{"formula": "Pd2La2PAsO2", "sg": "P4mm, tetragonal", "xc": "M06-SX", "density of states within about 0.4 eV of the Fermi level [states/eV per atom]": 0.243}
{"formula": "Pd3La3Ge", "case": "(010) thin film, about 9 Å thick (on the ordered crystal's own axes)", "xc": "HSE06", "density of states within about 0.2 eV of the Fermi level [states/eV per atom]": 0.548}
{"formula": "ordered Sc0.25In0.75N", "sg": "R3m, rhombohedral", "xc": "r2SCAN", "lattice constant a [Å]": 3.523, "lattice constant c [Å]": 34.29}
{"formula": "powellite (MoCaO4)", "xc": "PBEsol", "shear modulus (Hill average) [GPa]": 37.63, "Young's modulus (Hill average) [GPa]": 97.96, "elastic constant C11 [GPa]": 144.8, "elastic constant C12 [GPa]": 64.12, "elastic constant C13 [GPa]": 49.74, "elastic constant C33 [GPa]": 127.2, "experiment": "shear modulus 40 GPa (tetragonal, single crystal, 298 K, Hill average of single-crystal constants, adiabatic, ultrasonic pulse), Young's modulus 103 GPa, C11 144 GPa (powellite, single crystal, 298 K), C12 68.61 GPa (single crystal), C13 48.43 GPa (single crystal), C33 126.5 GPa (single crystal)"}
{"formula": "MoN", "sg": "P31c, trigonal", "case": "sodium-for-molybdenum substitution (site 1 of 2), 1 in 16", "xc": "MACE-MPA-0 (machine-learned potential)", "substitution energy [eV]": 1.2}
{"formula": "HfSrP2", "sg": "R3m, rhombohedral", "case": "germanium-for-phosphorus substitution (6-fold site), 1 in 14", "xc": "r2SCAN", "density of states within about 0.4 eV of the Fermi level [states/eV per atom]": 0.207}
{"formula": "U2O2Te", "sg": "I4/mmm, tetragonal", "xc": "MS-B86bl", "largest spin moment on one atom [μB]": 2.688}
{"formula": "NiCuLaGe2", "sg": "P4/nmm, tetragonal", "xc": "PBEsol", "volume [Å³/atom]": 17}
{"formula": "Ag4Cs2BrCl5", "sg": "Amm2, orthorhombic", "xc": "PBEsol", "energy of mixing from CsAg2Br3 and CsAg2Cl3 in the Cmcm structure [meV/atom]": -1.091}
{"formula": "SnIn5Sb3Te", "sg": "P1, triclinic", "case": "neutral antimony monovacancy (site 1 of 3), 30-atom cell, from the pure elements", "xc": "rev-vdW-DF2", "remark": "doubtful: it includes the strain energy of another functional's geometry", "formation energy [eV]": 1.4}
{"formula": "Sn2PbTe3", "sg": "Immm, orthorhombic", "case": "(010)-oriented surface, 9.5 Å film", "xc": "PBEsol", "ionization potential [eV]": 4.2}
{"formula": "Sr2CN2F2", "sg": "P-3m1, trigonal", "case": "(11-20)-oriented surface, 10.0 Å film", "xc": "LDA", "ionization potential [eV]": 4.3}
{"formula": "WPO4F", "sg": "C2/c, monoclinic", "case": "neutral oxygen monovacancy (site 1 of 2), 28-atom cell", "xc": "r2SCAN+rVV10", "density of states within about 0.4 eV of the Fermi level [states/eV per atom]": 0.443}
{"formula": "In6PAs5", "sg": "R3, rhombohedral", "xc": "r2SCAN", "lattice constant a [Å]": 7.424, "lattice constant c [Å]": 21.13}
{"formula": "AlIn3As2Sb2", "sg": "P1, triclinic", "case": "neutral antimony monovacancy (next to 1 Al and 3 In), 32-atom cell", "xc": "r2SCAN", "mean outward shift of the defect site's first shell of neighbours [Å]": -0.191, "largest shift of a host atom [Å]": 0.674}
{"formula": "Ni4PdPt", "sg": "F-43m, cubic", "case": "neutral hydrogen in an interstitial position, 24-atom cell", "xc": "OFR2", "density of states within about 0.4 eV of the Fermi level [states/eV per atom]": 1.547, "spin polarisation near the Fermi level [%]": -52.17, "net spin moment of the cell [μB]": 11.4, "largest spin moment on one atom [μB]": 0.668}
{"formula": "Pb4S2SeTe", "sg": "P-1, triclinic", "xc": "r2SCAN", "lattice constant a [Å]": 4.359, "lattice constant b [Å]": 7.534, "lattice constant c [Å]": 15.14}
{"formula": "GaNi6Fe5", "sg": "C2/m, monoclinic", "xc": "PBEsol", "mean distance from Ni to its 12 nearest neighbours [Å]": 2.489}
{"formula": "CoCl3", "sg": "P-31m", "case": "sheet, 2 layers", "xc": "HSE06", "electron affinity [eV]": 4.8}
{"formula": "Al3NiMn2", "sg": "P4/mmm, tetragonal", "xc": "PBEsol", "lowest optical phonon at the zone centre (negative if imaginary) [cm⁻¹]": 147.2}
{"formula": "Bi3SbS2Se2Te2", "sg": "Pm, monoclinic", "xc": "rev-vdW-DF2", "formation energy [eV/atom]": -0.3}
{"formula": "USi3", "sg": "Pm-3m, cubic", "case": "yttrium-for-uranium substitution, 1 in 8", "xc": "HISS", "density of states within about 0.4 eV of the Fermi level [states/eV per atom]": 0.392}
{"formula": "MoAl5", "sg": "R-3c", "case": "Bi substituting for Al (next to 10 Al and 2 Mo), 2.5% Bi", "xc": "OFR2", "density of states within about 0.4 eV of the Fermi level [states/eV per atom]": 0.312}
{"formula": "In2PtRhBa", "sg": "P4/nmm, tetragonal", "case": "neutral platinum monovacancy, 30-atom cell, from the pure elements", "xc": "r2SCAN+SOC", "remark": "doubtful: it includes the strain energy of another functional's geometry", "formation energy [eV]": 1.8}
{"formula": "Cd5PbS2Se4", "sg": "Cm, monoclinic", "case": "neutral interstitial lead, 36-atom cell, from the pure elements", "xc": "HSE06", "formation energy [eV]": 2.0}
{"formula": "RhIn5", "sg": "I4/mcm", "case": "neutral Rh interstitial, 24-atom cell, In-rich", "xc": "HSE06", "remark": "doubtful: it includes the strain energy of another functional's geometry", "formation energy [eV]": 0.4}
{"formula": "TaWCN", "sg": "P-6m2", "case": "neutral N vacancy, 32-atom cell", "xc": "HSEsol", "density of states within about 0.4 eV of the Fermi level [states/eV per atom]": 0.232}
{"formula": "ordered Mg0.25Hg0.75Te", "sg": "R3m, rhombohedral", "case": "(11-20)-oriented surface, 6.9 Å film", "xc": "PBEsol", "theoretical band gap [eV]": 1.0}
{"formula": "MgMnSTe", "sg": "Pmc21", "xc": "r2SCAN", "largest spin moment on one atom [μB]": 4.436}
{"formula": "Ca7Ba2", "sg": "P-31m, trigonal", "case": "(10-11)-oriented surface, 10.1 Å film", "xc": "PBEsol", "work function [eV]": 2.5}
{"formula": "ordered InSe0.5S0.5", "sg": "Pmn21, orthorhombic", "case": "(110)-oriented surface, 7.6 Å film", "xc": "r2SCAN+D4", "electron affinity [eV]": 4.6}
{"formula": "Cu8Y3PrP8", "sg": "I4mm, tetragonal", "xc": "r2SCAN", "density of states within about 0.4 eV of the Fermi level [states/eV per atom]": 0.276, "spin polarisation near the Fermi level [%]": 25.19, "largest spin moment on one atom [μB]": 2.056}